Simulation summary

MgCuCl3 (space group P21/m, no. 11) was studied in r2SCAN+rVV10, where its formation energy per atom equals -1.55 eV/atom.
Within r2SCAN+rVV10, C12H10BrN3O2S (space group P-1, no. 2) is found to have a formation energy per atom of -0.12 eV/atom.
Within r2SCAN+rVV10, Sn5RaBr12 (space group C2/m, no. 12) is found to have a formation energy per atom of -1.03 eV/atom.
AuPd6Ba2Si (space group C2/m, no. 12) was studied in DFT-r2SCAN, where its formation energy per atom equals -0.62 eV/atom.
Within r2SCAN+rVV10, C2H8N4O6Zn (space group P-1) is found to have a formation energy per atom of -0.79 eV/atom.
Within DFT-r2SCAN, InPd3Sr4 (space group Pmm2, no. 25) is found to have a formation energy per atom of -0.57 eV/atom.
V3O5F (space group P-1, no. 2) was studied in r2SCAN+U, where its formation energy per atom equals -2.61 eV/atom.
SnAlLiO4 (space group Imma, no. 74) was studied in DFT-r2SCAN, where its formation energy per atom equals -2.44 eV/atom.
hafnium(IV) sulfide (space group P63/mmc, no. 194) was studied in r2SCAN+rVV10, where its formation energy per atom equals -1.78 eV/atom.
NiTlNaCl6 (space group P-31c, no. 163) was studied in r2SCAN+U+rVV10, where its formation energy per atom equals -1.19 eV/atom.
Within r2SCAN+rVV10, Bi4Ba3 (space group Cmcm, no. 63) is found to have a formation energy per atom of -0.98 eV/atom.
Within DFT-r2SCAN, ordered W0.75Mo0.25 (space group Cmmm, no. 65) is found to have a formation energy per atom of 0.00 eV/atom.
Within DFT-r2SCAN, FeBaGe3 (space group I4mm, no. 107) is found to have a formation energy per atom of -0.22 eV/atom.
YbP2N4 (space group Cc, no. 9) was studied in DFT-r2SCAN, where its formation energy per atom equals -0.93 eV/atom.
HfNpU2N4 (space group P2/m, no. 10) was studied in DFT-r2SCAN, where its formation energy per atom equals -1.65 eV/atom.
Within DFT-r2SCAN, Ga2Ni9As (space group P4/mmm, no. 123) is found to have a formation energy per atom of -0.24 eV/atom.
Within DFT-r2SCAN, IrInSr2O6 (space group C2/m, no. 12) is found to have a formation energy per atom of -2.07 eV/atom.
CoNaAsO4 (space group R-3, no. 148) was studied in r2SCAN+U, where its formation energy per atom equals -1.65 eV/atom.
Within r2SCAN+rVV10, C18H10F2N2O (space group P-1) is found to have a formation energy per atom of -0.12 eV/atom.
Within r2SCAN+rVV10, C33H34BLiN2O6 (space group P1, no. 1) is found to have a formation energy per atom of -0.25 eV/atom.
In2HoKI6 (space group R3, no. 146) was studied in r2SCAN+rVV10, where its formation energy per atom equals -1.14 eV/atom.
Within DFT-r2SCAN, GaCoSc (space group P63/mmc, no. 194) is found to have a formation energy per atom of -0.42 eV/atom.
Within DFT-r2SCAN, Ir3RhCa2Sb4 (space group P-4m2, no. 115) is found to have a formation energy per atom of -0.60 eV/atom.
C14H12FNO2 (space group Pc, no. 7) was studied in r2SCAN+rVV10, where its formation energy per atom equals -0.20 eV/atom.
K2SnSi3O9 (space group R3) was studied in DFT-r2SCAN, where its formation energy per atom equals -2.69 eV/atom.
Within r2SCAN+U, Mg3Fe3P4O16 (space group P1, no. 1) is found to have a formation energy per atom of -2.54 eV/atom.
Within DFT-r2SCAN, Hf4ScSe8 (space group R-3m, no. 166) is found to have a formation energy per atom of -1.58 eV/atom.
UMnPb2O6 (space group C2/m, no. 12) was studied in r2SCAN+U, where its formation energy per atom equals -2.23 eV/atom.
Within DFT-r2SCAN, AgYCa2 (space group P4mm, no. 99) is found to have a formation energy per atom of -0.12 eV/atom.
Within r2SCAN+rVV10, Au2BaSiSe3S (space group P1, no. 1) is found to have a formation energy per atom of -0.87 eV/atom.
Within r2SCAN+rVV10, C13H10N2O3 (space group P-1, no. 2) is found to have a formation energy per atom of -0.11 eV/atom.
GaTa4C2P (space group P-6m2, no. 187) was studied in DFT-r2SCAN, where its formation energy per atom equals -0.70 eV/atom.